First-principles data

* MgCdZn4O6 in Cmmm: DFT-PBEsol (remark: doubtful: it relaxed to a cell whose proportions differ from the given one's by over 8%) transverse speed of sound in a polycrystal 3.250 km/s, elastic Debye temperature 497.3 K
* Ge4 Si3 Ta1 in P$\bar{4}$3m: PET-OMat-S (machine-learned potential) transverse speed of sound in a polycrystal 2.337 km/s, elastic Debye temperature 273.1 K
* C1 N2 O1 Zr4 in Cmmm: DFT (r2SCAN) transverse speed of sound in a polycrystal 4.415 km/s, elastic Debye temperature 631.2 K
* Au5 Co2 Fe2 Ni3 in Cm: EAM (force field) transverse speed of sound in a polycrystal 1.617 km/s, elastic Debye temperature 227.6 K